* the reaction Ti(NH)I* → TiNI* + H* on N/Ti-terminated TiN(100): rev-vdW-DF2 (remark: this method missed its lab check; the barrier may be too low, as DFT didn't follow the whole path; the top lies below the separated reactants or products) forward barrier Ea,fwd, referenced to the adsorbed reactant 0.91 eV
* amorphous InGaZnO4 of low density (4.75 g/cm³), O atom (bonded to 2 Ga and 1 Zn; 3.07 Å from the defect) at interstitial H (charge +1; as a hydroxyl; nearest metals Ga at 2.4 Å, In at 2.6 Å, Zn at 2.8 Å, Ga at 3.2 Å and Zn at 3.3 Å): r²SCAN (remark: such values missed their lab check; a learned potential made the glass) ¹⁷O NMR quadrupolar coupling parameter C_Q 3.69 MHz, EFG asymmetry parameter η 0.66
* amorphous SiO2 after drying, with exposed, strained Si and a free OH coverage of 1.4 per nm², reaction O-H* + B2H6 → O-B2H5* + H2, 1.45 nm² cell: rev-vdW-DF2//r2SCAN+rVV10 (remark: r2SCAN+rVV10 missed its lab check on barriers; one patch of a glass that a learned potential made; other bonds change too; the slab has a lower form) surface reaction barrier starting from the adsorbed state 1.10 eV, transition-state level, with the zero of energy at the separated reactants 0.71 eV
* gas-phase cleavage of GeH2(NH3)⁺ into GeH2 and NH3 with charge retention on NH3: ωB97M-V//ωB97X-D3(BJ) (remark: not checked against measurements) dissociation energy (T = 0 K) 3.65 eV